Calculated properties

With BLYP, we obtain for zircon-type yttrium orthovanadate an ε_inf of 4.14.